Simulation summary

- H interstitial defect in amorphous InGaZnO₄, 168-atom model no. 6, EF = E_CBM, chemical potential from ½H₂: r2SCAN (remark: a learned potential made the glass; the activation energy is too high, to judge by measurements) lowest formation energy plus long-range migration barrier (charge +1) 0.24 eV